Simulation summary

Q: What does harmonic transition-state theory on r²SCAN+rVV10//rev-vdW-DF2 give for SiI2CH2CHCH2(ads) → CH2CHCH2(ads) + SiI2(ads) on NiSi2(111) with Si termination (remark: the same calculation in rev-vdW-DF2 missed its lab check on barriers; a reactant or product has no intact minimum; further bonds break past the saddle)?
A: The log10 of the forward rate constant in s⁻¹ (200 °C) is 1.6, the log10 of the forward rate constant in s⁻¹ (300 °C) is 3.9 and the log10 of the forward rate constant in s⁻¹ (400 °C) is 5.5.

Task: estimate the r²SCAN-D4//ωB97X-D3(BJ) result for the electron-induced ion-pair dissociation of gaseous MoH(CO)5 into CO⁺ and MoH(CO)4⁻ (remark: not checked against measurements).
Answer: thermochemical threshold energy at 0 K 12.32 eV

Q: What does CCSD(T)//ωB97X-D3(BJ) give for the gas-phase dissociative ionization e⁻ + SiFClI2 → SiFI2⁺ + Cl + 2 e⁻ (remark: not checked against measurements)?
A: The thermochemical threshold energy at 0 K is 12.04 eV.

Q: What does DFT-r2SCAN give for an O atom (bonded to 3 Ga at 1.83 to 2.03 Å) in a-Ga-Zn-O (cation ratio Ga:Zn = 2:1) (quenched sample no. 2, free of defects) (remark: such values missed their lab check; a learned potential made the glass)?
A: The quadrupole coupling C_Q of ¹⁷O is 6.05 MHz and the field-gradient asymmetry η is 0.47.

Task: estimate the transition-state theory with Eckart tunneling on ωB97M-V//ωB97X-D3(BJ) result for the gas-phase protolysis MoOCl3 + HI → MoOCl2I + HCl (remark: this method missed its lab check on rates).
Answer: log10 of the reaction probability per collision (100 °C, high-pressure limit) -4.6, log10 of the reaction probability per collision (200 °C, high-pressure limit) -4.5, log10 of the reaction probability per collision (300 °C, high-pressure limit) -4.5 and log10 of the reaction probability per collision (400 °C, high-pressure limit) -4.4

Q: What does HSE06 ΔSCF on r²SCAN geometries give for an O interstitial paired with a C atom occupying a Si lattice site (O_i–C_Si) in α-quartz silica (P3221) (charge 0, atom: Si with 4 O at 1.61 to 1.66 Å, 2.7 Å from the defect) (remark: such values missed their lab check; the frozen core may make Si's shifts 10 to 20% too large)?
A: The core-level Si 2p binding-energy shift (relative to the perfect crystal) is 0.28 eV.

Task: estimate the LC-ωPBE-D3(BJ)/SMD//B3LYP-D4 result for the aqueous reaction Si(OH)3(CH3) + S(O)2(OH)(OOH) → Si(OH)3(OCH3) + H2SO4 (undissociated molecules at 1 mol/L in pure water, no explicit solvent) (remark: checked against only a few measurements).
Answer: Gibbs energy of reaction at 25 °C -351.2 kJ/mol

Q: What does RPBE//rev-vdW-DF2 give for CH2C(C)CCHCHC* dissociation into CCHCHC* and CH2CC* on Ru(0001)?
A: The activation barrier from the adsorbed reactant is 0.55 eV.